Simulation summary

We ran DFT (LDA) on a neutral missing selenium atom (site 1 of 2) in Pb₄SSe₃ (P4/mmm) (32-atom cell, chemical potentials of the pure elements) (remark: doubtful: it includes the strain energy of another functional's geometry) and found that its defect formation energy is 2.43 eV.

We ran DFT-HSE06 on a neutral missing tin atom (6-fold site) in La₂Ag₂Sn₃ (P2₁/m) (28-atom cell, chemical potentials of the pure elements) (remark: doubtful: it includes the strain energy of another functional's geometry) and found that its defect formation energy is 2.30 eV.

When a neutral helium interstitial in Y₂SSe₂ (Cmcm) (30-atom cell, chemical potentials of the pure elements) is calculated with DFT-r2SCAN, the defect formation energy is 0.95 eV.

When neutral scandium on the yttrium site in La₃Y₂ScTe₆ (C2/m) (36-atom cell, chemical potentials of the pure elements) is calculated with DFT-r2SCAN, the defect formation energy is 0.61 eV.

When a neutral missing tellurium atom (next to 4 Ag and 2 Bi) in Ag₃BiTe₄ (C2/m) (24-atom cell, chemical potentials of the pure elements) is calculated with DFT-HSE06 (remark: doubtful: it includes the strain energy of another functional's geometry), the defect formation energy is 0.58 eV.

When a neutral Au vacancy in Mg4RhAu2Ag (R-3m) (32-atom cell, from the pure elements) is calculated with SevenNet-l3i5 (machine-learned potential), the defect formation energy is 1.45 eV.

When neutral lead on the selenium site (site 6 of 6) in MgPb₃Sn₂Se₆ (P3m1) (36-atom cell, chemical potentials of the pure elements) is calculated with DFT-HSE06 (remark: doubtful: it includes the strain energy of another functional's geometry), the defect formation energy is 3.55 eV.

When a neutral missing calcium atom (site 2 of 4) in Ca₆RhPt (Amm2) (24-atom cell, chemical potentials of the pure elements) is calculated with r2SCAN+SOC (remark: doubtful: it includes the strain energy of another functional's geometry), the defect formation energy is 1.86 eV.